{"formula": "ordered BeCu₂Si₀.₅Ge₀.₅Se₄", "sg": "Imm2", "xc": "DFT-r2SCAN", "average distance d_avg from Ge to the 4 nearest atoms [Å]": 2.446}
{"formula": "CdZn4S5", "sg": "Imm2", "case": "(100) surface, 7.7 Å film", "xc": "DFT-HSE06", "surface energy γ [J/m²]": 0.43}
{"formula": "CdPSe₂S", "sg": "C2/m", "case": "two-dimensional crystal, 2-layer-thick film", "xc": "DFT (LDA)", "ionization potential (IP) [eV]": 5.77}
{"formula": "HgSbAs", "sg": "R3m", "case": "(112̄0) surface, thickness t = 3.9 Å", "xc": "DFT-HSE06", "electron work function [eV]": 4.66}
{"formula": "Cs2K2Zn4Sb3P", "sg": "Cm", "xc": "DFT-PBEsol", "ΔH_mix relative to CsKZn₂Sb₂ (P3̄m1) and CsKZn₂P₂ (P3̄m1) [meV per atom]": 24.81}
{"formula": "Ta3NbC4", "sg": "Fmm2", "xc": "MS-B86bl", "electronic density of states near the Fermi level (within about 0.4 eV) [states/eV per atom]": 0.742}
{"formula": "TaVN", "sg": "P3m1", "case": "neutral vanadium monovacancy, 27-atom supercell", "xc": "HSEsol", "electronic density of states near the Fermi level (within about 0.4 eV) [states/eV per atom]": 0.373}
{"formula": "Fe₁₃Ge₃", "sg": "Pm3̄m", "case": "Co on the Ge site, substitution level 1/6", "xc": "PBEsol+DMFT", "largest paramagnetic-state d-shell local moment at long times [Bohr magnetons]": 2.375, "largest unscreened (instantaneous) d-shell local moment [Bohr magnetons]": 2.627}
{"formula": "ordered ZrSb₀.₅As₀.₂₅P₀.₂₅", "sg": "P3̄m1", "case": "neutral As monovacancy, 32-atom supercell", "xc": "OFR2", "electronic density of states near the Fermi level (within about 0.4 eV) [states/eV per atom]": 0.485}
{"formula": "InGa3N2Sb2", "sg": "C2", "case": "Sn substituting for Sb, 25% Sn", "xc": "DFT (LDA)", "electronic density of states near the Fermi level (within about 0.4 eV) [states/eV per atom]": 0.239}
{"formula": "BaLa₃", "sg": "P4/mmm", "case": "(110) surface, thickness t = 10.5 Å", "xc": "DFT-HSE06", "electron work function [eV]": 2.42}
{"formula": "MgCeCu₂", "sg": "P6₃/mmc", "case": "(101̄0) surface, thickness t = 11.8 Å", "xc": "DFT-PBEsol", "electronic density of states near the Fermi level (within about 0.2 eV) [states/eV per atom]": 3.050}
{"formula": "Pb₆S₄SeTe", "sg": "Cm", "case": "neutral Pb monovacancy (next to 5 S), supercell size: 36 atoms, reference: pure elements", "xc": "DFT-r2SCAN", "remark": "doubtful: it includes the strain energy of another functional's geometry", "formation energy [eV]": 2.82}
{"formula": "URuB₄", "sg": "Cmmm", "case": "(010) surface, thickness t = 9.3 Å", "xc": "LDA+SOC", "electron work function [eV]": 3.53}
{"formula": "CaMg2Pt9", "sg": "R-3m", "case": "neutral Pt vacancy (12-fold site), 36-atom cell", "xc": "DFT-PBEsol", "remark": "doubtful: it relaxed to a cell whose proportions differ from the given one's by over 8%", "electronic density of states near the Fermi level (within about 0.4 eV) [states/eV per atom]": 0.605}
{"formula": "CaHfV2O8", "sg": "I-4m2", "case": "(100) surface, 10.5 Å film", "xc": "DFT-HSE06", "calculated band gap [eV]": 4.07}